{"formula": "H at an interstitial site in amorphous In-Ga-Zn oxide (In:Ga:Zn = 3:1:2 at. ratio)", "xc": "r²SCAN", "remark": "a learned potential made the glass; probably too shallow; leaves out levels buried in the valence band", "standard deviation across sites of the occupied Kohn–Sham hydrogen level, in the -1 charge state [eV]": 0.20}